DFT (PBEsol) gives a (100) slab of PrCu₉Cd₂ (P4/mbm) (4.2-Å-thick slab) a DOS near EF (about ±0.2 eV) of 1.037 states/eV per atom, a spin polarization near the Fermi level of 57.55 % and a largest atomic spin magnetic moment of 2.082 Bohr magnetons. mBEEF gives a (001) slab of perovskite CaNbO₃ (8.2-Å-thick slab) a DOS near EF (about ±0.2 eV) of 0.358 states/eV per atom. r2SCAN+SOC gives Cu3Au-type PdCu₃ a DOS near EF (about ±0.2 eV) of 0.360 states/eV per atom and an average vF of 7.290 10⁵ m/s. r2SCAN meta-GGA predicts that BaRhIrSn₂ (I4̄m2) has a DOS near EF (about ±0.2 eV) of 0.363 states/eV per atom.